Calculated properties

Formula, Space group, Case, Theory, Remark, "Change in work of separation per C solute atom vs. the undoped crystal, without surface relaxation [eV]", Theoretical cohesive strength for rigid-block separation [GPa], Relative change in peak traction with respect to the pure crystal [%]
hexagonal TaN (tantalum mononitride), P-6m2, "cleavage fracture on a (10-10) plane decorated with C_N substitutional defects, WC structure type, 2.95 C/nm² = 1 per 4 primitive 2D cells, no net cell charge, interplanar spacing at the cut 1.70 Å, terminations N and Ta on the two faces", r2SCAN, not checked against measurements; r2SCAN probably overstates the clean faces' magnetism; the guest affects this cut only indirectly, -0.69, 56.8, -9.7